First-principles data

DFT-PBEsol predicts that Ti7C2N5 (C2/m) (at 12 GPa) has a DOS within ~0.4 eV of E_F of 0.347 states/eV per atom.
DFT-PBEsol gives Y2Pt4ZnGa3 (P-4m2) (-3.6% uniaxial strain along [110]) a DOS within ~0.2 eV of E_F of 0.433 states/eV per atom, a strain energy E_s of 10.94 meV per atom and a tension-positive uniaxial stress of -5.673 GPa.
r2SCAN+D3(BJ) gives Rb2NaNF6 (Fm-3m) (on the lattice of Cs2NaNF6) (remark: doubtful) a harmonic average of the effective mass of holes over crystal directions of 7.175 m0.
PBEsol+D3(BJ) gives C4H12Br4CuN2 (C2/c) a max. atomic spin moment m_s of 0.420 Bohr magnetons.
GLLB-SC gives Zn5HgSe3Te3 (P3m1) (at 1 GPa) a theoretical bandgap energy of 0.83 eV.
DFT-r2SCAN gives HfIr5Cd4 (P4/mmm) an avg. NN distance r_NN of 2.769 Å, an a-axis lattice constant of 3.257 Å and a mean distance between the cadmium site and the 8 closest atoms of 2.804 Å.
HSEsol+SOC gives Cd4AgAl3 (P4/mmm) a theoretical bandgap energy of 0.00 eV.
DFT-PBEsol gives AlB2-type HfB2 (P6/mmm) (+1% uniaxial strain along [0001]) a DOS within ~0.2 eV of E_F of 0.102 states/eV per atom, a strain energy E_s of 1.224 meV per atom and a tension-positive uniaxial stress of 4.285 GPa.
DFT-HSE06 gives MgCd3SeTe3 (P3m1) (-2.4% biaxial strain in the (0001) plane) a theoretical bandgap energy of 1.39 eV.
LDA+U predicts that Cu2MnHfS4 (I-42m) has a max. atomic spin moment m_s of 4.481 Bohr magnetons.
MACE-MPA-0 (machine-learned potential) predicts that La6BiSbS6 (Cm) has a formation enthalpy of -1.84 eV atom⁻¹.
r2SCAN+rVV10 predicts that Mn5Ge (P-62m) has a formation enthalpy of 0.31 eV atom⁻¹.